Calculated properties

Calculations on one Cl atom replacing one O atom in a-InGaZnO4 at a reduced density of 5.53 g/cm³ (averaged over sites, Fermi level at EC, chemical potentials from ½Cl2 and ½O2) with r2SCAN meta-GGA (remark: a learned potential made the glass; not checked against measurements) yield an energy of formation for charge state +1 of 1.23 eV.
Calculations on CCHCHCCCHCC/Ir(211) with rev-vdW-DF2 (remark: this method missed its lab check) yield a ΔE_form (ref. CH4(g) and H2(g)) of 8.79 eV.
Calculations on OH adsorbed on Mo(110) with an Br precoverage of 6.2 nm⁻² (lateral cell area: 1.12 nm²) with optB88-vdW//rev-vdW-DF2 (remark: the same calculation in rev-vdW-DF2 missed its lab check on clean surfaces) yield a ΔE_form (ref. H2O(g) and H2(g)) of -1.27 eV and a change in adsorption energy relative to the clean surface (positive = weaker binding) of 0.20 eV.
With rev-vdW-DF2, we obtain for flake-C13 adsorbed on Rh(211) (flake-C13: three fused rings of six bare carbon atoms, around one that they share) (remark: this method missed its lab check) a ΔE_form (ref. CH4(g) and H2(g)) of 20.00 eV.
With rev-vdW-DF2, we obtain for Ru(CH3C(O)CHC(CH2)O)(acac) adsorbed on Ru(0001) (acac: acetylacetonate) (remark: this method missed its lab check) a formation energy relative to Ru(s), CH4(g), H2O(g) and H2(g) of 8.40 eV.
Calculations on Al/Ir-terminated IrAl(110) with adsorbed AlH3F with RPBE//rev-vdW-DF2 (remark: the same calculation in rev-vdW-DF2 missed its lab check) yield a formation energy with Al(s), HF(g) and H2(g) as reference states of -3.47 eV.